{"formula": "a-SiO2 with a surface OH coverage of 4.1 per nm²", "case": "dicobalt hexacarbonyl tert-butylacetylene adsorbed, slab cell with a surface area of 1.45 nm²", "xc": "optB88-vdW//r²SCAN+rVV10", "remark": "not checked against measurements; one patch of a glass that a learned potential made; the slab has a lower form", "molecular adsorption energy (negative if bound) [eV]": -1.36}
{"formula": "gas-phase reaction HfI4 + SiH3OH → Hf(OSiH3)I3 + HI", "case": "second reactant: a molecular model of a lone silanol, in its smallest model; surface modeled: silica", "xc": "r²SCAN-D4//ωB97X-D3(BJ)", "remark": "not checked against measurements", "reaction enthalpy at 298 K [kJ/mol]": -32.7}
{"formula": "decomposition of surface-bound CH2C(O)CCO to surface-bound CHC(O)CCO and hydrogen adatom on Ir(211)", "xc": "harmonic transition-state theory on RPBE//rev-vdW-DF2", "log10 of the forward rate constant in s⁻¹ (200 °C)": 10.0, "log10 of the forward rate constant in s⁻¹ (300 °C)": 10.7, "log10 of the forward rate constant in s⁻¹ (400 °C)": 11.2, "log10 of the backward rate constant in s⁻¹ (300 °C, per site at unit coverages)": 7.0}
{"formula": "dissociation of adsorbed SiCl4 into adsorbed SiCl3 and Cl on Mo/Si-terminated tetragonal MoSi2(110)", "xc": "harmonic transition-state theory on r²SCAN+rVV10//rev-vdW-DF2", "remark": "the same calculation in rev-vdW-DF2 missed its lab check on barriers; the barrier may be too low, as DFT didn't follow the whole path", "log10 of the forward rate constant in s⁻¹ (200 °C)": 9.8, "log10 of the forward rate constant in s⁻¹ (300 °C)": 10.3, "log10 of the forward rate constant in s⁻¹ (400 °C)": 10.6, "log10 of the backward rate constant in s⁻¹ (300 °C, per site at unit coverages)": 5.9, "log10 of the reaction probability per collision from the gas (300 °C)": 0.0}
{"formula": "gaseous La(C8H17N2)3 (C8H17N2 has SMILES CC[N-]C(C)=NC(C)(C)C)", "case": "from the crystal with space group P21/c, 4 formula units per primitive cell, hypothetical packing copied from the Gd analogue", "xc": "rev-vdW-DF2", "dipole moment [D]": 0.55, "mean La-N bond length [Å]": 2.526}
{"formula": "CF3CHO adsorbed on Rh(111)", "xc": "rev-vdW-DF2", "remark": "this method missed its lab check", "adsorption energy (negative if bound) [eV]": -1.24, "formation energy (against H2O(g), CH4(g), HF(g) and H2(g)) [eV]": 3.55}
{"formula": "SiO2 on Si(111) (model 2)", "case": "Si atom (bonded to 4 O at 1.61 to 1.62 Å; 4.9 Å into the amorphous SiO2 from the interface) in a stack", "xc": "PBEsol ΔSCF on HSE06 geometries", "remark": "atoms' shifts narrowly missed their lab check; one small model of the interface; the frozen core made Si's shifts 12% too large in test molecules; includes this model's interface dipole", "core-level Si 2p binding-energy shift (relative to the mean line inside the Si) [eV]": 3.59, "initial-state part of the Si 2p shift (relative to the mean line inside the Si) [eV]": 1.29, "final-state (screening) part of the Si 2p shift (relative to the mean line inside the Si) [eV]": 2.30}
{"formula": "gas-phase reaction TiCp(NMe2)3 → TiCpH(NMe2)2 + MeN=CH2", "xc": "CCSD(T)//PBE0-D3(BJ)", "remark": "not checked against measurements", "activation enthalpy at 298 K (one step) [kJ/mol]": 208.4}
{"formula": "bare tungsten(110)", "case": "reaction Hf(NEtMe)4 → C12H31HfN4* + H* (by C-H scission; Hf(NEtMe)4 = tetrakis(ethylmethylamido)hafnium) at a full inhibitor layer of butanal (bound by butanal → C4H7O* + ½ H2; 4.0 per nm²), cell footprint 1.48 nm², gas pressure set to 10 Pa", "xc": "transition-state theory on r²SCAN+rVV10", "remark": "not checked against measurements; an unconfirmed saddle; with estimated vibrations", "Arrhenius activation energy of the reaction from the adsorbed state (250 °C) [eV]": 1.82, "log10 of the prefactor of the reaction from the adsorbed state in s⁻¹ (250 °C)": 9.4, "log10 of the rate constant of the reaction from the adsorbed state in s⁻¹ (250 °C)": -8.1, "log10 of the reverse rate constant in s⁻¹ (250 °C)": 7.7, "log10 of the reaction probability per collision (250 °C)": -22.4}
{"formula": "the reaction CH3C(C)CH* → CH3CCH* + C* on Al/Ni-terminated NiAl(110)", "xc": "r²SCAN+rVV10//rev-vdW-DF2", "remark": "the same calculation in rev-vdW-DF2 missed its lab check", "activation barrier from the adsorbed reactant [eV]": 0.91}
{"formula": "the reaction CH3CNCH2* → CH3CNCH* + H* on Al/Ir-terminated IrAl(110)", "xc": "rev-vdW-DF2", "C-H distance in the transition state (breaking bond) [Å]": 1.45, "magnitude of the transition state's imaginary frequency (rigid slab) [cm-1]": 673, "net Bader charge on the adsorbate in the transition state [e]": -0.32, "zero-point correction to the forward barrier [eV]": -0.15}
{"formula": "cleavage of free SbH3⁺ into SbH2 and H with the charge retained on the H fragment", "xc": "ωB97M-V//ωB97X-D3(BJ)", "remark": "not checked against measurements", "dissociation energy at 0 K [eV]": 6.96}
{"formula": "gas-phase dissociative ionization e⁻ + SiMe3(NEtMe) → SiMe2(NEtMe)⁺ + CH3 + 2 e⁻", "xc": "PBE0-D3(BJ)//ωB97X-D3(BJ)", "remark": "not checked against measurements", "thermochemical threshold energy at 0 K [eV]": 9.12}
{"formula": "oxygen vacancy (V_O) in the vicinity of the Al2O3/GaN(0001) interface", "case": "1.1 Å from interface 1 into the amorphous Al2O3 layer, Ga-polar GaN(0001) in contact with a-Al2O3, site with 2 Al, 1 Ga nearest neighbours", "xc": "HSE06", "remark": "one site in one model", "net spin moment (charge state 0) [μB]": 0.00, "shortest distance across the vacancy, Al-Ga (charge state 0) [Å]": 2.98}
{"formula": "perovskite-phase SrTiO3 with 2 yttrium substituted for strontium and 1 strontium vacancy for every 4 formula units", "case": "most stable configuration found, stress-free, Pm symmetry", "xc": "LDA", "remark": "not checked against measurements", "calculated band gap [eV]": 2.56}
{"formula": "the reactant complex of the gas-phase reaction Hf(CH3O)3Cp + SiH3NHSiH3 → Hf(N(SiH3)2)(CH3O)3 + CpH", "case": "singlet; second reactant: a molecular model of an imide bridge; surface modeled: silicon nitride", "xc": "ωB97X-D3(BJ)", "H-C distance (bond that the reaction forms) [Å]": 2.98, "H-C Mayer bond order (bond that the reaction forms)": 0.00}
{"formula": "ZnCl2 on hydroxylated wz-ZnO(10-10) (3.0 terminal OH, 3.0 bridging OH, 3.0 H2O per nm²)", "case": "intact molecule, surface coverage 0.75 nm^-2", "xc": "RPBE-D3//r²SCAN+rVV10", "remark": "not checked against measurements; a bond of the surface opens", "adsorption energy (negative if bound) [eV]": -1.71}
{"formula": "corundum (alumina)", "case": "Va_Al, charge +2, spin 3/2, about C1 symmetry, nucleus: O with 4 Al at 1.88 to 2.04 Å, 5.12 Å from the atom with the most spin", "xc": "r²SCAN on HSE06 geometries", "remark": "a lower, rearranged state exists; the state is in doubt; in a test radical the isotropic part was over 25% off the all-electron value", "isotropic ¹⁷O hyperfine coupling a [MHz]": -11.7, "axial ¹⁷O hyperfine coupling b (A∥ = a + 2b) [MHz]": -11.1}
{"formula": "tetragonal Ru2Al3", "sg": "I4/mmm", "case": "Os2Al3-type, uniaxial tension along [100], other stress components relaxed", "xc": "r²SCAN", "volume change (at 13.8% tensile strain) [%]": 5.7, "volume change (at 15% tensile strain) [%]": 5.8}
{"formula": "the gas-phase dissociative ionization e⁻ + Si(O)H2 → SiH2⁺ + O + 2 e⁻", "xc": "B2GP-PLYP-D3(BJ)//ωB97X-D3(BJ)", "remark": "not checked against measurements", "thermochemical threshold energy at 0 K [eV]": 15.21}
{"formula": "gaseous Ni(OH)(acac)⁺", "case": "doublet, cation of: (acetylacetonato)(hydroxo)nickel", "xc": "r²SCAN-D4//ωB97X-D3(BJ)", "remark": "a ground state's spin is unsure", "electronic energy of the quartet relative to the doublet [eV]": 0.05}
{"formula": "gaseous TiHCl3⁻", "case": "doublet, anion of: trichlorohydridotitanium", "xc": "ωB97X-D3(BJ)", "largest Cl-Ti-H angle [degrees]": 108}
{"formula": "bare copper(111)", "case": "reaction [C6H13S]* + Ru(tmm)(CO)3 → [C6H13S]Ru(tmm)(CO)2* + CO (Ru(tmm)(CO)3 = tricarbonyl(trimethylenemethane)ruthenium) at a full inhibitor layer of hexanethiol (bound by HexSH → C6H13S* + ½ H2; 6.1 per nm²), cell footprint 1.48 nm², gas pressure set to 10 Pa", "xc": "transition-state theory on optB88-vdW//r²SCAN+rVV10", "remark": "not checked against measurements; a structure isn't fully relaxed; from a constrained structure, not a true saddle; its electronic state is in doubt; with estimated vibrations", "log10 of the rate constant of the reaction from the adsorbed state in s⁻¹ (250 °C)": -79.8}
{"formula": "a 6-atom Cu cluster on β-Si3N4(0001) with 6.0 Si-H and 6.0 NH per nm²", "case": "unreacted with the surface", "xc": "rev-vdW-DF2", "remark": "the same calculation in r2SCAN+rVV10 missed its lab check; rests on an intact structure that is metastable against reacting with the surface; the flat form isn't level", "energy of the heaped or upright form less the flat-lying form [eV]": -0.47}
{"formula": "bare molybdenum(110)", "case": "reaction [C6H17N2Si]* + Mo(CO)6 → [C6H17N2Si]Mo(CO)5* + CO at a full inhibitor layer of bis(dimethylamino)dimethylsilane (bound by SiMe2(NMe2)2 → SiC6H17N2* + ½ H2; 2.0 per nm²), slab cell with a surface area of 1.54 nm²", "xc": "r²SCAN+rVV10", "remark": "an unconfirmed saddle; other bonds change too", "Bader charge of the reacting N atom at the transition state [e]": -1.44, "Bader charge of the reacting Mo atom at the transition state [e]": 1.46, "Bader charge of the reacting C atom at the transition state [e]": 1.07}
{"formula": "gas-phase SiCl(CH3)3···AlCl3 adduct formed prior to ligand exchange to SiCl2(CH3)2 and Al(CH3)Cl2", "case": "calculated as a singlet", "xc": "ωB97M-V//ωB97X-D3(BJ)", "remark": "not checked against measurements", "enthalpy at 298 K relative to the separated reactants [kJ/mol]": -69.8}
{"formula": "cubic ruthenium aluminide", "sg": "Pm-3m", "case": "constant hydrostatic P = −2 GPa, (110)[001] shear, other σij relaxed, stress and strain referenced to the state under P alone", "xc": "r²SCAN", "remark": "run without spin, though a magnetic state lies lower at the highest stress", "volume change (at 1.4% shear strain) [%]": 0.0, "volume change (at 3.5% shear strain) [%]": 0.1, "volume change (at 7% shear strain) [%]": 0.3, "volume change (at 10.5% shear strain) [%]": 0.7, "volume change (at 14% shear strain) [%]": 1.3, "volume change (at 17.5% shear strain) [%]": 1.9}
{"formula": "solid Ga(C10H18NO2)2Cl (C10H18NO2 has SMILES CCOCCCN=C(C)C=C(C)[O-])", "case": "molecular crystal, sp. gr. P21/c, Z(primitive) = 4", "xc": "rev-vdW-DF2", "remark": "this method missed its lab check on differences between like compounds; this functional's sublimation energies depend on the pseudopotentials", "static sublimation energy (no vibrations) [kJ/mol]": 181.7, "sublimation enthalpy at 298 K (estimated as the static energy minus 2RT) [kJ/mol]": 176.7, "energy to separate the crystal into unrelaxed molecules [kJ/mol]": 190.9, "energy change of a free molecule on relaxing from its shape in the crystal [kJ/mol]": -9.2}
{"formula": "dissociation of adsorbed CH2NH2 into adsorbed CHNH2 and H on the Hf/N-terminated HfN(100) surface", "xc": "harmonic transition-state theory on r²SCAN+rVV10//rev-vdW-DF2", "remark": "the same calculation in rev-vdW-DF2 missed its lab check on barriers; the program warned about an electronic state", "log10 of the forward rate constant in s⁻¹ (200 °C)": -2.6, "log10 of the forward rate constant in s⁻¹ (300 °C)": 0.3, "log10 of the forward rate constant in s⁻¹ (400 °C)": 2.3, "log10 of the backward rate constant in s⁻¹ (300 °C, per site at unit coverages)": 6.9}
{"formula": "AlB2-type ScB2", "sg": "P6/mmm", "xc": "TASK", "remark": "not checked against measurements", "ballistic conductance per area (across the (0001) plane) [×10¹⁵ S/m²]": 0.612, "ballistic conductance per area (across the (10-10) plane) [×10¹⁵ S/m²]": 0.715, "ballistic conductance per area (across the (11-20) plane) [×10¹⁵ S/m²]": 0.710, "ballistic conductance per area (across the (10-11) plane) [×10¹⁵ S/m²]": 0.681, "ballistic conductance per area (mean over all planes) [×10¹⁵ S/m²]": 0.683}
{"formula": "Si–N bond rupture upon HCl attack on the silicon nitride model compound Si(NHSiH3)3-NH2 in aqueous media", "case": "extra explicit H2O: 3, etchant: 1 M and preassociated, path: direct, adduct-free, not the lowest found", "xc": "r²SCAN-D4/SMD//B3LYP-D4", "remark": "this method missed its lab check; ωB97M-V's Si-N barriers are far below those from measured etch rates", "Gibbs energy barrier at 25 °C (largest rise from the reactants or any minimum reached first) [kJ/mol]": 66.0}
{"formula": "the aqueous equilibrium [VO2(C2H4O2)(H2O)3]⁺ ⇌ [VO(C2H3O2)(OH)2(H2O)] + H2O + H⁺", "case": "ligand, in any protonation state: acetate", "xc": "ωB97M-V/SMD//B3LYP-D4 with no outer waters and a literature proton hydration energy", "remark": "this method missed its lab check; the method's mean absolute error on like measurements is 4.1 log units", "pKa at 25 °C": -7.3, "standard Gibbs energy of reaction at 25 °C [kJ/mol]": -41.7}